HSE06 predicts that CrKO₆Os (P312) (remark: not the ground state) has a largest local magnetic moment (spin contribution) of 2.368 μB.
HSE06 predicts that the (001) face of O₃SiV (C2/c) (5.0 Å thick layer) (remark: not the ground state) has a largest local magnetic moment (spin contribution) of 2.051 μB.
r2SCAN predicts that the (110) surface of VNbO4 (C2/c) (8.8 Å film) has a largest local magnetic moment (spin contribution) of 1.600 μB.
r2SCAN predicts that V(H)⁰ (next to 1 S) in Cs₂H₂SSe (P1) (36-atom supercell) (remark: doubtful: differences from other cells or methods may come from unequal k-meshes, smearings or other settings) has a largest local magnetic moment (spin contribution) of 0.844 μB.
LDA gives Ni(Hg) in stannite Cu₂GeHgS₄ (I-42m) (1 out of 4) a largest local magnetic moment (spin contribution) of 0.000 μB.
r2SCAN+rVV10 gives cubic F₃NiRb (Pm-3m) a largest local magnetic moment (spin contribution) of 1.722 μB.
BEEF-vdW gives the (100) face of Cl₅Fr₂MoO (I4mm) (14.5 Å thick layer) a largest local magnetic moment (spin contribution) of 0.832 μB.
PBEsol predicts that AlCr (Pnma) (remark: doubtful) has a largest local magnetic moment (spin contribution) of 0.538 μB.
TASK predicts that Cs₂H₆LiMn (P-3m1) (remark: doubtful: the moment doesn't fit the electron count, so bands are partly filled on this k-mesh) has a largest local magnetic moment (spin contribution) of 3.152 μB.
PBEsol gives V(O)⁰ (site 3 of 4) in CNaNpO₅ (Pmn2₁) (32-atom supercell) (remark: doubtful) a largest local magnetic moment (spin contribution) of 2.458 μB.
WC gives F₇K₂Mn₂Rb (I4/mmm) (remark: not the ground state) a largest local magnetic moment (spin contribution) of 4.594 μB.
rVV10 predicts that V(O)⁰ (site 1 of 4) in O₆Pb₃Ru (Cmc2₁) (40-atom supercell) has a largest local magnetic moment (spin contribution) of 0.976 μB.